{"formula": "Zn_2 on F-terminated TiN(111), F filling every site of the next N layer", "case": "lowest-energy flat-lying configuration", "xc": "r2SCAN+rVV10", "remark": "an idealized termination", "minimum Zn–Zn distance within the cluster [Å]": 2.94, "shortest bond length to surface F [Å]": 3.19, "net Bader charge of the cluster [e]": 0.07, "net Hirshfeld spin moment of the cluster [μB]": 0.0, "adhesion energy from a single-point free-cluster reference at the supported geometry (positive if bound) [eV]": 0.25}